{"compound": "thermal ALD of TiN on N/Ti-terminated TiN(100) from TiF4, then (CH3)2NNH2", "system": "doses: 10 Pa for 2 s then 100 Pa for 10 s, with 5 s purges", "method": "a mean-field microkinetic model on RPBE//rev-vdW-DF2 (worse than guessing on published processes)", "remark": "this model missed its lab check; the model lacks some of a nitride's states, so a lack of growth may be false; no growth of TiN; that may be false, as this functional puts deposition too far uphill", "net N atom uptake per ALD cycle at 100 °C [atoms/nm²]": 0.00, "net Ti atom uptake per ALD cycle at 100 °C [atoms/nm²]": 0.00, "net N atom uptake per ALD cycle at 200 °C [atoms/nm²]": 0.00, "net Ti atom uptake per ALD cycle at 200 °C [atoms/nm²]": 0.00, "net N atom uptake per ALD cycle at 300 °C [atoms/nm²]": 0.00, "net Ti atom uptake per ALD cycle at 300 °C [atoms/nm²]": 0.00}